O-site F in amorphous Ga-Zn mixed oxide ([Ga]:[Zn] = 1:5), at an O site originally bonded to Ga at 1.87 Å, Zn at 2.02 Å, Zn at 2.03 Å, Zn at 2.12 Å by r2SCAN meta-GGA (remark: a learned potential made the glass; not checked against measurements; one site in one model; one of its charges may have a lower form; the ion has left its site, so it's more like an interstitial near a neutral vacancy; includes a lasting rearrangement of the glass) → transition level below conduction band (+1/-1) -0.88 eV
vacant O site in amorphous In–Ti oxide (In:Ti = 5:1), mean over sites by HSE06 hybrid DFT (remark: a learned potential made the glass; not checked against measurements; the RPA puts such levels lower in energy; single trapped electrons weren't searched, and may be lower in hybrids; leaves out sites that trap nothing, so probably too deep for the whole film; some of its traps are shallow in r2SCAN, and may ionise in a larger cell) → transition level below conduction band (+2/0) -0.41 eV, transition level below conduction band (+2/0, after any downhill hop at each charge) -0.51 eV, transition level below conduction band (+2/0, with both charges kept at one site) 0.04 eV